Calculated properties

## orthorhombic Hf3TaN4 in Pmm2, +0.75% [100] uniaxial strain
PBEsol results
cell volume per atom: 11 Å³ per atom

## rhombohedral B5N2P2Sb in R3m
r2SCAN+SOC results
cell volume per atom: 11 Å³ per atom

## cubic LiHfIrGe in F-43m
MS2 results
cell volume per atom: 15 Å³ per atom

## elpasolite Cs2KGaF6
r²SCAN results
cell volume per atom: 18 Å³ per atom